AlBeNi3Si in Cmcm
functional: a learned potential, on a structure that the potential relaxed and DFT didn't
volume of the MLFF-optimized structure without DFT optimization: 10.53 Å³/atom
E_f (MLIP energy and geometry, not DFT-relaxed): -0.535 eV/atom
MLIP energy above competing phases (MLIP-relaxed structure, no DFT relaxation): 34 meV/atom

SrAl3 in Cmcm
functional: a learned potential, on a structure that the potential relaxed and DFT didn't
volume of the MLFF-optimized structure without DFT optimization: 23.62 Å³/atom
E_f (MLIP energy and geometry, not DFT-relaxed): -0.268 eV/atom
MLIP energy above competing phases (MLIP-relaxed structure, no DFT relaxation): 11 meV/atom

PbVO3Cl in C2/m
functional: a learned potential, on a structure that the potential relaxed and DFT didn't
volume of the MLFF-optimized structure without DFT optimization: 16.12 Å³/atom
E_f (MLIP energy and geometry, not DFT-relaxed): -1.894 eV/atom
MLIP energy above competing phases (MLIP-relaxed structure, no DFT relaxation): 49 meV/atom

Ni16Dy6Si7 in Fm-3m
functional: a learned potential, on a structure that the potential relaxed and DFT didn't
volume of the MLFF-optimized structure without DFT optimization: 13.76 Å³/atom
E_f (MLIP energy and geometry, not DFT-relaxed): -0.683 eV/atom
MLIP energy above competing phases (MLIP-relaxed structure, no DFT relaxation): 18 meV/atom

Nb9Ge8 in P312
functional: a learned potential, on a structure that the potential relaxed and DFT didn't
volume of the MLFF-optimized structure without DFT optimization: 16.95 Å³/atom
E_f (MLIP energy and geometry, not DFT-relaxed): -0.367 eV/atom
MLIP energy above competing phases (MLIP-relaxed structure, no DFT relaxation): 141 meV/atom

BaIrGa in Pnma
functional: a learned potential, on a structure that the potential relaxed and DFT didn't
volume of the MLFF-optimized structure without DFT optimization: 23.14 Å³/atom
E_f (MLIP energy and geometry, not DFT-relaxed): -0.337 eV/atom
MLIP energy above competing phases (MLIP-relaxed structure, no DFT relaxation): 144 meV/atom

TiZr6S8 in Fm-3m
functional: a learned potential, on a structure that the potential relaxed and DFT didn't
volume of the MLFF-optimized structure without DFT optimization: 18.00 Å³/atom
E_f (MLIP energy and geometry, not DFT-relaxed): -1.664 eV/atom
MLIP energy above competing phases (MLIP-relaxed structure, no DFT relaxation): 170 meV/atom

W2CsAs2 in I4/mmm
functional: a learned potential, on a structure that the potential relaxed and DFT didn't
volume of the MLFF-optimized structure without DFT optimization: 23.83 Å³/atom
E_f (MLIP energy and geometry, not DFT-relaxed): -0.175 eV/atom
MLIP energy above competing phases (MLIP-relaxed structure, no DFT relaxation): 106 meV/atom

ScGeAsO6 in P312
functional: a learned potential, on a structure that the potential relaxed and DFT didn't
volume of the MLFF-optimized structure without DFT optimization: 10.08 Å³/atom
E_f (MLIP energy and geometry, not DFT-relaxed): -2.397 eV/atom
MLIP energy above competing phases (MLIP-relaxed structure, no DFT relaxation): 20 meV/atom

Al4GaMo in P6322
functional: a learned potential, on a structure that the potential relaxed and DFT didn't
volume of the MLFF-optimized structure without DFT optimization: 15.23 Å³/atom
E_f (MLIP energy and geometry, not DFT-relaxed): -0.231 eV/atom
MLIP energy above competing phases (MLIP-relaxed structure, no DFT relaxation): 4 meV/atom

Ni2GeTe2 in P63mc
functional: a learned potential, on a structure that the potential relaxed and DFT didn't
volume of the MLFF-optimized structure without DFT optimization: 18.96 Å³/atom
E_f (MLIP energy and geometry, not DFT-relaxed): -0.244 eV/atom
MLIP energy above competing phases (MLIP-relaxed structure, no DFT relaxation): 60 meV/atom

RuGaCl5 in C2/c
functional: a learned potential, on a structure that the potential relaxed and DFT didn't
volume of the MLFF-optimized structure without DFT optimization: 21.32 Å³/atom
E_f (MLIP energy and geometry, not DFT-relaxed): -0.959 eV/atom
MLIP energy above competing phases (MLIP-relaxed structure, no DFT relaxation): 76 meV/atom